Calculated properties

At the r2SCAN+rVV10 level, C$_6$H$_{16}$F$_2$N$_4$O$_2$ (P1) shows a bulk modulus B$_0$ of 23 GPa. According to r2SCAN, Pb$_3$TiO$_5$ (P2$_1$) has a bulk modulus B$_0$ of 25 GPa. At the r2SCAN level, CaScSn$_6$ (P4/mmm) shows a bulk modulus B$_0$ of 57 GPa. At the r2SCAN level, Mn$_5$As (Cmmm) shows a bulk modulus B$_0$ of 76 GPa. According to r2SCAN, Ca$_3$Cu$_8$ (Im-3m) has a bulk modulus B$_0$ of 72 GPa. At the r2SCAN level, Nb$_3$GaC (Cmcm) shows a bulk modulus B$_0$ of 209 GPa. At the r2SCAN level, YMg$_2$Pt$_4$Al (R-3m) shows a bulk modulus B$_0$ of 122 GPa. According to r2SCAN, EuNiIn$_4$ (Cmcm) has a bulk modulus B$_0$ of 62 GPa.